{"compound": "H diffusion in bulk Mo", "method": "RPBE", "remark": "the same calculation in r2SCAN missed its lab check", "relative stability of substitutional H (energy above the lowest-energy H state there) [eV]": 1.80, "relative stability of the H interstitial (energy above the lowest-energy H state there) [eV]": 0.00}